{"formula": "bare copper(111) versus amorphous Ta2O5, OH coverage 4.7 nm⁻²", "case": "initial uptake of HfCl4 after the inhibitor butylphosphonic acid (100 Pa; a full layer wherever it stays), p_precursor = 10 Pa", "xc": "transition-state theory on optB88-vdW//r2SCAN+rVV10 (no better than guessing on published processes)", "remark": "r2SCAN+rVV10 missed its lab check on sticking probabilities; first steps on ideal surfaces, not a film's selectivity; one patch of a glass that a learned potential made; the limits are for a further step that takes 1 s or no time; the slab has a lower form; this approach missed its lab check on selectivity; uptake on Cu(111) is rough; uptake on Ta2O5 may be too low", "lower limit of log10 of the uptake rate on Cu(111) over that on Ta2O5 (150 °C)": -7.7, "lower limit of log10 of the uptake rate on Cu(111) over that on Ta2O5 (250 °C)": -8.5, "lower limit of log10 of the uptake rate on Cu(111) over that on Ta2O5 (350 °C)": -9.0, "upper limit of log10 of the uptake rate on Cu(111) over that on Ta2O5 (150 °C)": -1.9, "upper limit of log10 of the uptake rate on Cu(111) over that on Ta2O5 (250 °C)": -1.3, "upper limit of log10 of the uptake rate on Cu(111) over that on Ta2O5 (350 °C)": -0.8}
{"formula": "beta-Si3N4", "sg": "P63/m", "case": "B on Si's site next to interstitial H, net spin 0 μB at charge 0 and 1 μB at charge -1, in a metastable form at charge -1", "xc": "DD-r2SCAN + one-dimensional multiphonon theory with HSE06 coupling", "remark": "it has rearranged away from the named sites; one charge is never the lowest (negative U); one vibration describes it poorly; such values missed their lab check badly, and real capture can be far faster", "direct multiphonon capture cross-section at 300 K (electron capture at charge 0) [cm²]": 9.3e-15}
{"formula": "the gas-phase reaction InF3(CO) → InF3 + CO", "xc": "r2SCAN-D4//PBE0-D3(BJ)", "remark": "this method missed its lab check", "bond dissociation enthalpy at 298 K [kJ/mol]": 48.0}
{"formula": "NH2NH adsorbed on Ru(0001) precovered with 0.6 cymene per nm²", "case": "1.59 nm² cell, cymene: p-cymene", "xc": "r2SCAN+rVV10//rev-vdW-DF2", "remark": "the same calculation in rev-vdW-DF2 missed its lab check on clean surfaces", "formation energy (against NH3(g) and H2(g)) [eV]": 0.23}
{"formula": "pristine W(110)", "case": "reaction MoO2Cl2 → MoOCl2* + O* at a full inhibitor layer of pyridine (bound by pyridine → C5H4N* + ½ H2; 4.7 per nm²), 1.48 nm² surface unit cell", "xc": "optB88-vdW//r2SCAN+rVV10", "remark": "not checked against measurements; the inhibitors move aside, over an unknown barrier", "reaction energy (from the separated reactants to the adsorbed products) [eV]": -1.10}
{"formula": "hydroxylated MgO(111), with 13.1 bridging OH per nm²", "case": "O atom (in CH3O3S; bonded to S, and to 3 Mg of the surface) of the adsorbed product of the step OH* + MeSO3H → O3SMe* + H2O, coverage 1.09 per nm²", "xc": "r2SCAN+rVV10", "remark": "the product may have lower forms", "bond length O-S [Å]": 1.51, "shortest bond length O-Mg (to the surface) [Å]": 2.22, "longest bond length O-Mg (to the surface) [Å]": 2.26, "height above the adsorbate-free surface's top heavy atom [Å]": 0.3}
{"formula": "the reaction CCHCH2O* → CCHCHO* + H* on Co(0001)", "xc": "optB88-vdW//rev-vdW-DF2", "remark": "not checked against measurements", "reaction energy (each species adsorbed separately) [eV]": -0.22}
{"formula": "zinc-blende InP", "case": "tantalum atom occupying an indium lattice site", "xc": "DD-RSH-CAM", "remark": "spin-orbit coupling matters here, and is left out; less sure for a partly filled d or f shell", "transition level above valence band (+2/+1) [eV]": 0.54, "transition level below conduction band (+2/+1) [eV]": 0.91, "transition level above valence band (+1/0) [eV]": 0.94, "transition level below conduction band (+1/0) [eV]": 0.51}